Simulation summary

r²SCAN run on alpha-quartz SiO2 in P3221, Ga on Si's site next to Mg on Si's site, charge -1 (remark: such values missed their lab check) finished: initial-state O 1s core-level binding energy shift relative to the pristine crystal for an atom 1.2 Å from the defect center = 0.97 eV, initial-state O 1s core-level binding energy shift relative to the pristine crystal for an atom 2.1 Å from the defect center = 1.29 eV, initial-state O 1s ΔBE referenced to the defect-free host (1 atom, distance to defect center 2.3 Å, algebraic minimum over 2 nonequivalent sites at that distance) = -2.76 eV, initial-state chemical shift of the oxygen 1s binding energy, referenced to the perfect lattice, for the atom with the higher value of 2 distinct kinds lying 2.3 Å from the centre of the defect = -1.25 eV, initial-state O 1s core-level binding energy shift relative to the pristine crystal for an atom 2.4 Å from the defect center = -1.45 eV, initial-state O 1s ΔBE referenced to the defect-free host (1 atom, distance to defect center 3.1 Å, algebraic minimum over 2 nonequivalent sites at that distance) = -2.72 eV
r²SCAN ΔSCF run on amorphous InGaZnO_x (In/Ga/Zn molar ratio 1/3/6), O atom (neighbours Ga at 1.81 Å (which has 4 O), Zn at 1.92 Å (4 O), Zn at 1.97 Å (4 O)), quenched sample no. 8, free of defects (remark: not checked against measurements; a learned potential made the glass) finished: O 1s core-level binding energy shift relative to the O average in the defect-free film = -0.14 eV
LAK on r²SCAN geometries run on amorphous gallium zinc oxide with an atomic Ga:Zn ratio of 1:1, O atom (bonded to 1 Ga and 2 Zn; 3.52 Å from the defect) at an O vacancy (charge 0; the missing O was bonded to 2 Ga and 1 Zn; nearest metals Ga at 1.4 Å, Zn at 1.9 Å, Ga at 2.0 Å, Ga at 3.3 Å and Ga at 3.4 Å) (remark: such values missed their lab check; a learned potential made the glass) finished: oxygen-17 quadrupolar coupling C_Q = 5.07 MHz
r²SCAN run on PtAl2 in Fm-3m, no. 225, free-standing [110] nanowire (d = 0.76 nm), 11 atoms per unit cell, composition Al7Pt4 finished: proportion of bulk bonds up to 3.07 Å long missing from the unrelaxed as-cut structure = 33 %, undercoordinated atom fraction (as cut, before relaxation) = 91 %
PBE0-D3(BJ)/SMD//B3LYP-D4 run on H3O⁺ attack on SiHF2-SiH3 (a molecular model of silicon) in water with hydrolysis of the Si–Si bond, associative pathway, 3 additional explicit waters, etchant concentration 1 mol/L (remark: this method missed its lab check; probably too high, as the hydronium must stay beside the bond) finished: Gibbs energy of activation at 25 °C taken as the largest increase from the reactants or any preceding minimum = 147.0 kJ mol⁻¹, log10 of the pseudo-first-order Eyring rate constant per bond in s⁻¹ at 25 °C and 1 mol/L etchant = -13.0
r²SCAN+rVV10//rev-vdW-DF2 run on sublimation reaction 1/2 Ni2(C8H20O4Sb)4(s) = NiC16H40O8Sb2(g), P-1 molecular crystal with 1 formula unit in the primitive unit cell (remark: the same calculation in rev-vdW-DF2 missed its lab check on differences between like compounds) finished: electronic energy change on sublimation (no vibrational terms) = 232.5 kJ mol⁻¹, approximate solid-to-gas enthalpy change at 298 K (static energy change − 2RT) = 227.5 kJ mol⁻¹
HSE06 on r²SCAN geometries run on amorphous indium gallium oxide with an atomic In:Ga ratio of 1:1, O atom (bonded to 2 In and 1 Ga; 3.28 Å from the defect) at an O vacancy with one H 2.4 Å away (charge -1; as H on metal; the missing O was bonded to 1 In and 2 Ga; the metals nearest to the vacant site are Ga at 1.3 Å, In at 1.9 Å, Ga at 2.2 Å, Ga at 3.6 Å and In at 3.6 Å) (remark: such values missed their lab check; a learned potential made the glass; metals trap two of the electrons, and in HSE06 such forms are almost never as stable as charge +1) finished: oxygen-17 quadrupolar coupling C_Q = 3.65 MHz
r²SCAN+rVV10 run on monolayer PtS2 on a polar monolayer of α-In2Se3-type Ga2Te3, 2×2 on √3×√3 cells, rotated by 30°, the polar layer strained to fit (remark: not checked against measurements) finished: biaxial strain of the α-In2Se3-type Ga2Te3 layer = -0.49 %, magnitude of the vacuum-level difference across a freestanding α-In2Se3-type Ga2Te3 layer on this lattice = 0.89 V, biaxial strain in the PtS2 layer = 0.00 %
ωB97M-V//ωB97X-D3(BJ) run on the product complex of the gas-phase protolysis Mo(CH2CHCH2)Cp(CO)2 + H2O2 → Mo(OOH)Cp(CO)2 + CH3CHCH2, singlet (remark: not checked against measurements) finished: enthalpy relative to the separated reactants at 298 K = -23.0 kJ mol⁻¹
r²SCAN run on Y in P63/mmc, no. 194, brittle cleavage parallel to the (01-12) crystallographic plane, fracture between adjacent planes of atoms initially 1.42 Å apart (remark: a lower, probably false magnetic state was set aside) finished: decohesion stress at 1.05 Å opening without atomic relaxation = 8.89 GPa, decohesion stress at 1.4 Å opening without atomic relaxation = 8.40 GPa, decohesion stress at 1.9 Å opening without atomic relaxation = 6.84 GPa, decohesion stress at 2.6 Å opening without atomic relaxation = 4.45 GPa, decohesion stress at 3.6 Å opening without atomic relaxation = 1.97 GPa
optB88-vdW//rev-vdW-DF2 run on the reaction Ru(PhEt)(chd)* → Ru(PhEt)* + chd* on Ru(0001) precovered with 0.6 PhEt per nm², 1.59 nm² cell, PhEt: ethylbenzene, chd: 1,3-cyclohexadiene (remark: the same calculation in rev-vdW-DF2 missed its lab check on clean surfaces' barriers; the barrier may be too high, as the path starts above the reactants' lowest state; the clean surface's value is doubtful; further bonds break past the saddle; it binds differently on the clean surface) finished: difference in gas-referenced transition-state energy between the covered and clean surfaces (covered − clean) = 2.45 eV
LDA on r²SCAN+rVV10 geometries run on (0001) slab of GaN in the wurtzite structure between the MoO2 faces of shorted SrMoO3(001) electrodes, monodomain film of 8 cation layers, SrMoO3 in the cubic perovskite structure strained to match it, abrupt interfaces (remark: the same calculation in HSE06 missed its lab check; a band edge is near the Fermi level in r2SCAN+rVV10, so carriers may spill into the film; in GaN, electron barriers came out too high and hole barriers too low) finished: electron SBH at the interface on the tail side of the polarization vector = 1.25 eV, electron Schottky barrier height with polarization pointing toward the interface = 0.16 eV, Schottky barrier for holes Φ_Bp (P away from the contact) = 0.74 eV, hole Schottky barrier height with polarization pointing toward the interface = 1.83 eV
r²SCAN+rVV10 run on Ge(001)-(2×1) with all other surface sites capped by Cl, reaction BCl3(g) → BCl2* + Cl* (dissociative adsorption) at the two atoms of one dimer (bare Ge and bare Ge), 2.56 nm² surface cell finished: TS distance between the B and Ge atoms that become bonded = 2.82 Å, TS distance between the Cl and Ge atoms that become bonded = 2.47 Å, TS bond length of the B–Cl bond that is cleaved = 1.88 Å, lower bound on the TS imaginary frequency = 114 1/cm
HSE06 on r²SCAN geometries run on amorphous In-Ga-Zn oxide (In:Ga:Zn = 5:1:3), O atom (bonded to 4 In at 2.07 to 2.34 Å), defect-free, quenched sample 5 (remark: such values missed their lab check; a learned potential made the glass) finished: oxygen-17 quadrupolar coupling C_Q = 3.92 MHz
HSE run on interstitial O near the interface of Al2O3 on GaN(0001), 0.0 Å into the GaN from interface 2, the N face, (000-1), of GaN against Al2O3, bonded to 3 Ga at charge +2, bonded to 3 Al at charge -2 (remark: one site in one model) finished: net spin moment, q = -1 = 1 μB, d_min of the O atom (bond to Al, q = -1) = 1.791 Å, intrinsic atomic orbital (IAO) partial charge of O in charge state -1 = -0.88 e, maximum on-site spin moment from Hirshfeld partitioning, on N, charge state -1 = 0.72 μB
r²SCAN run on TiSi2 in Cmcm, C49 structure, axes a < c < b, in tension along [010], other stresses relaxed finished: transverse strain perpendicular to the loading direction and to [100] at 15% tensile strain = -1.7 %, transverse strain perpendicular to the loading direction and to [100] at 17.5% tensile strain = -2.0 %, transverse strain perpendicular to the loading direction and to [100] at 20% tensile strain = -2.5 %, transverse strain perpendicular to the loading direction and to [100] at 22.5% tensile strain = -2.9 %, transverse strain perpendicular to the loading direction and to [100] at 23.8% tensile strain = -3.2 %, transverse strain perpendicular to the loading direction and to [100] at 25% tensile strain = -3.6 %
r²SCAN with HSE06 band edges run on PbZrO3 in Pbam, Hf on Pb's site, on the 4g site with 4 O neighbours at a mean 2.50 Å, in the growth that favours it most, with chemical potentials relative to the elements of -6.42 eV for Hf and 0 eV for Pb (remark: not checked against measurements) finished: defect formation energy at the valence band maximum (q = +2) = -2.38 eV, defect formation energy at the valence band maximum (q = 0) = 4.09 eV, midgap formation energy = 1.47 eV
r²SCAN+rVV10 run on the (100) surface of polar orthorhombic (Pmn21) HfO2, with water at a chemical potential of -1.0 eV from a free molecule's energy at 0 K, lowest termination found (remark: not checked against measurements) finished: water coverage = 7.7 H2O per nm²
rev-vdW-DF2 run on *CH2CH(CH2)O → *CH2CHCH2 + *O over Rh(100) (remark: not checked against measurements) finished: surface reaction energy ΔE, each adsorbate in its own cell = -0.62 eV
RPBE on r²SCAN+rVV10 geometries run on (0001)-oriented wurtzite Al0.67Sc0.33N between shorted (110)-oriented molybdenum electrodes, 8 cation planes thick, ordered alloy with zigzag chains of the rarer cation, bcc Mo strained to fit the film, single domain, with Ti in place of the metal of the electrode's first plane at its top interface (remark: not checked against measurements; an interface reacted; such voltages were far off in lab checks, mostly with the wrong sign) finished: internal bias voltage at zero displacement field (top minus bottom electron barrier height) = -0.52 V
HSE06//r²SCAN+rVV10 run on bare TiO2-terminated tetragonal SrTiO3(001) after adsorption of 2.5 HF per nm², removal of one surface atom as SrF2(g), 1.21 nm² surface cell (remark: not checked against measurements; a rebuilt layer, which a real surface needn't reach; an upper bound) finished: ΔE_removal at the most favorable site found, with any ligands drawn from the surface = 4.14 eV
r²SCAN ΔSCF on r²SCAN+rVV10 geometries run on amorphous Ta2O5 with 4.7 OH per nm², surface O atom (bonded to 2 Ta, and to Al of the adsorbate; 2.2 Å below the adsorbate-free surface's top heavy atom) beside the adsorbed product of the step O-H* + O-AlMeCl* → (O)2AlCl* + CH4 (earlier: AlMe2Cl monomer binds at O-H and loses Me as CH4), coverage 0.79 per nm² (remark: its lab check passed, but had no case like this; one small patch, and a learned potential made the glass; the surface is metastable, as it has a lower form; the product may have lower forms) finished: O 1s core-level binding energy (CLBE, from the surface's pre-adsorption vacuum level, aligned to one measured peak) = 535.20 eV, O 1s core-level shift with respect to the substrate line = -0.03 eV, initial-state O 1s chemical shift referenced to the substrate signal = -0.47 eV, final-state relaxation term in BE(O 1s) − BE(substrate O 1s) = 0.44 eV
r²SCAN+rVV10 run on polar orthorhombic (Pca21) Hf0.5Zr0.5O2 with Ba on 3.12% of the cation sites and compensating vacancies on 1.56% of the O sites, epitaxially strained to the (111) plane of the polar phase at -2% biaxial strain, in its own lowest-energy orientation, single Zr16Hf15BaO63 SQS (remark: not checked against measurements) finished: total energy difference with respect to the Pca2_1 ferroelectric film = 0.0 meV per formula unit
HISS run on monoclinic ZrO2 in P21/c, no. 14, nitrogen atom occupying an oxygen lattice site, O site, CN = 3 (Zr), d_avg = 2.09 Å, M = 0 μB (q = +3), 1 μB (q = +2), metastable at q = +2 (remark: one charge is never the lowest (negative U); the spin is unsure; a lower electronic state was found; such values missed their lab check) finished: reorganisation energy λ for q = +3, starting at the q = +2 equilibrium geometry = 2.26 eV